{"compound": "Si–O bond-breaking reaction of the OH⁻ anion with the gallium silicate cluster SiF3-OGa(OH)2(H2O) in water", "system": "3 additional explicit water molecules, 1 M etchant, associative mechanism", "method": "PBE0-D3(BJ)/SMD//B3LYP-D4", "remark": "this method missed its lab check; includes the metal's uptake of water; the metal may hold too few waters; forms with a further bridge, which can be much lower, were left out", "Gibbs energy of the third intermediate relative to the separated reactants (adduct, 25 °C) [kJ/mol]": -66.9, "Gibbs energy of the product complex relative to the separated reactants (25 °C) [kJ/mol]": -67.7}
{"compound": "fluorite CaF2", "system": "Y–vacancy defect pair (Y_{Ca}–V_{Ca}), charge -1, atom: F with 3 Ca at 2.25 Å, 2.6 Å from the defect", "method": "r2SCAN ΔSCF", "remark": "such values missed their lab check, which had only other elements", "core-level F 1s binding-energy shift (relative to the perfect crystal) [eV]": -1.22, "initial-state part of the F 1s shift (relative to the perfect crystal) [eV]": -1.26, "final-state (screening) part of the F 1s shift (relative to the perfect crystal) [eV]": 0.04}